First-principles data

## RuSi15N32 (R-3)
r²SCAN results
cell volume per atom: 7.5 Å3/atom

## Pt31WS32 (Imm2)
r²SCAN results
cell volume per atom: 18.8 Å3/atom

## Ba7Sr8Mg(O2)16 (P1)
r2SCAN0 results
cell volume per atom: 15.3 Å3/atom

## ReNaO4 (I4_1/a)
r2SCAN+rVV10 results
cell volume per atom: 13.3 Å3/atom

## ordered Zr0.75Ti0.25N (Cmmm)
r²SCAN results
cell volume per atom: 11.5 Å3/atom

## Cd2AgLi9 (P-3m1)
GGA-PBEsol results
cell volume per atom: 17.2 Å3/atom

## Al31Au (Pm-3m)
r²SCAN results
cell volume per atom: 16.1 Å3/atom

## DyMgCo (Cmcm)
r²SCAN results
cell volume per atom: 21.7 Å3/atom

## In5SnSb3Te (P1)
r²SCAN results
cell volume per atom: 35.8 Å3/atom

## Ca3Ni4Ge4 (Immm)
r²SCAN results
cell volume per atom: 18.1 Å3/atom

## Ga3ZnCa (I4mm)
r²SCAN results
cell volume per atom: 19.1 Å3/atom

## Bi3Ge6MoO18 (P3)
r²SCAN results
cell volume per atom: 14.6 Å3/atom

## AlCo2Si2 (P-3m1)
GGA-PBEsol results
cell volume per atom: 12.0 Å3/atom

## HgAgBa (P-6m2)
r²SCAN results
cell volume per atom: 31.0 Å3/atom

## Zr3Te2S4 (P-3m1)
r²SCAN results
cell volume per atom: 26.5 Å3/atom

## AgSr3O4 (Pm-3m)
r²SCAN results
cell volume per atom: 16.1 Å3/atom